Calculated properties

## alpha-quartz SiO2 in P3221, B on Si's site next to N on O's site, charge +1, spin 1/2, about C1 symmetry, nucleus: O with 2 Si at 1.59 to 1.62 Å, 3.57 Å from the atom with the most spin
r2SCAN on HSE06 geometries results
¹⁷O quadrupole coupling constant: -5.05 MHz
Voronoi atomic spin population ρ: 0.019 electrons

## monoclinic HfO2 in P21/c, hafnium vacancy, charge -3, spin 1/2, about C1 symmetry, nucleus: O with 2 Hf at 1.91 to 1.95 Å, 2.85 Å from the atom with the most spin
r2SCAN on HSE06 geometries results
remark: this charge is never the stable one
¹⁷O quadrupole coupling constant: 1.34 MHz
Voronoi atomic spin population ρ: 0.018 electrons